Calculated properties

rs-Al<sub>0.75</sub>Sc<sub>0.25</sub>N with 2.08 cation% Mg and 2.08 cation% Si, relaxed lattice parameters and positions (zero stress), one Al<sub>34</sub>Sc<sub>12</sub>SiMgN<sub>48</sub> SQS, no configurational averaging by r²SCAN+rVV10 → ECN of Al 5.9, average length of bonds to Al 2.055 Å, ECN of Sc 5.9, average length of bonds to Sc 2.152 Å, ECN of Mg 5.8, average length of bonds to Mg 2.134 Å
hydroxyl-covered (0001) face of alpha-Al<sub>2</sub>O<sub>3</sub> with 15.3 bridged OH groups/nm², band of the rock of CH3 bonded to Al (mixed with the bend of OH bonded to two Al; the lower in wavenumber of 2 such; one mode per cell) at the reacting site after the step O-SiMe3* + AlMe3 → O-AlMe2* + SiMe4 (earlier: SiMe3(NMe2) binds at O-H and loses NMe2 as HNMe2), 1.4 nm² supercell by PBEsol (remark: not checked against measurements; the product may have lower forms; less sure, as it couples to atoms that were held; rough, from few k-points) → absolute IR intensity A per cell (E ∥ surface, both directions summed) 48 km/mol
diamond cubic Si [Fd-3m, #227], substitutional indium atom complexed with the oxygen interstitial, overall spin moment 0 μB when the defect charge is +1, 1 μB when it is 0 by r²SCAN + one-dimensional multiphonon theory with HSE06 coupling (remark: one charge would lose its carrier to a band; such values missed their lab check badly, and real capture can be far faster) → σ<sub>p</sub>(T = 300 K) for direct multiphonon capture of a hole at a defect of charge 0 8.4e-17 cm²
orthorhombic IrSi [Pnma, #62], single additional Pt atom, in an Ir site, the original Ir pushed off it by r²SCAN → net Bader charge of platinum -0.76 e, local magnetic moment on Pt 0 μB, defect relaxation volume 20.6 Å3, nearest Pt–Si separation 2.43 Å, nearest Pt–Ir separation 2.77 Å
amorphous multicomponent oxide with In, Ga and Zn cations in a mole ratio of 1:1:2, O atom (bonded to 1 Ga and 2 Zn; 3.75 Å from the defect) at an O vacancy with one H 4.8 Å away (charge -1; as H on metal; the missing O was bonded to 1 In and 2 Zn; the metals nearest to the vacant site are In at 1.4 Å, Zn at 2.0 Å, Zn at 2.5 Å, Zn at 3.1 Å and Zn at 3.3 Å) by r²SCAN (remark: such values missed their lab check; a learned potential made the glass; metals trap two of the electrons, and in HSE06 such forms are almost never as stable as charge +1) → ¹⁷O quadrupolar coupling constant C_Q 4.95 MHz, η<sub>Q</sub> 0.48
the transition state of the gas-phase ligand exchange PtH(CH3)2Cp + AlH3 → PtH2(CH3)Cp + AlH2(CH3), singlet path, step 2 of 2 by ωB97X-D3(BJ) → Al-C bond distance (bond that forms during the reaction) 2.00 Å, Al-C Mayer bond order (bond formed by the reaction) 0.91
NiCl2 adsorbed on Ni(111) by rev-vdW-DF2 (remark: this method missed its lab check on binding energies) → free energy of adsorption with harmonic vibrational contributions at 200 °C and 10 Pa -1.91 eV, free energy of adsorption with harmonic vibrational contributions at 300 °C and 10 Pa -1.65 eV, free energy of adsorption with harmonic vibrational contributions at 400 °C and 10 Pa -1.40 eV
trimethylsilylated α-cristobalite SiO<sub>2</sub>(101) (2.4 OSiMe3/nm², 2.4 OH/nm²), band of the umbrella of CH3 bonded to Si (the higher in wavenumber of 2 such; 2 modes per cell) at the reacting site after the step O-H* + HfCl4 → O-HfCl3* + HCl, 1.6 nm² supercell by PBEsol (remark: not checked against measurements; one of several forms of this termination; the product may have lower forms) → integrated IR absorption intensity per cell, polarised along the surface normal 13 km/mol
cubic RuSi [Pm-3m, #221], vacancy-mediated zinc diffusion, substitutional on the Ru site, paired with V_Ru by optB86b-vdW on r²SCAN geometries (remark: not checked against measurements; an upper bound; activation energies built on it missed their lab check) → 3D migration barrier 3.49 eV, maximum saddle-point energy of the dopant-moving jumps, with the lowest dopant–vacancy pair as zero 1.09 eV
amorphous indium-zinc oxide (5:1 In:Zn), O atom (bonded to 3 In and 1 Zn; 3.34 Å from the defect) at interstitial H (charge -1; as a hydroxyl; nearest metals Zn at 2.5 Å, Zn at 2.7 Å, In at 2.8 Å, In at 2.8 Å and In at 2.9 Å) by r²SCAN (remark: such values missed their lab check; a learned potential made the glass; it may ionize in a larger cell; metals trap two of the electrons, and in HSE06 such forms are almost never as stable as charge +1) → ¹⁷O quadrupolar coupling constant C_Q 2.33 MHz, η<sub>Q</sub> 0.73
initially bare TiN(100), with N replaced by 3 Cl at 2.8 per nm², recoil ejection of TiCl from the surface, one trajectory at a recoil energy of 10.74 eV, collective outward-normal kick to TiCl including bridging ligands, 1 Ti-N, 3 Ti-Cl and 1 Cl-Ti surface bonds, Ti 0.48 Å below the highest atom, 0.71 nm² cell, 0 K by r²SCAN molecular dynamics → normal translational energy of TiCl at t = 89.75 fs 3.37 eV, normal translational energy of TiCl at t = 110.06 fs 2.35 eV, normal translational energy of TiCl at t = 132.97 fs 1.66 eV, normal translational energy of TiCl at t = 159.8 fs 1.29 eV
amorphous indium-gallium oxide (1:1 In:Ga), O atom (bonded to 2 In and 1 Ga; 3.61 Å from the defect) at an O vacancy (charge +2; the missing O was bonded to 1 In and 2 Ga; nearest metals Ga at 2.2 Å, Ga at 2.3 Å, In at 2.5 Å, Ga at 2.8 Å and Ga at 3.6 Å) by r²SCAN (remark: not checked against measurements; a learned potential made the glass; without the cell's charged background, about 0.2 eV higher per unit of positive charge; with the core hole its sign may differ) → initial-state O 1s core-level shift (CLS) from the mean O binding energy in the defect-free film -0.15 eV, initial-state ΔBE(O 1s) vs. the same atom without the defect 0.26 eV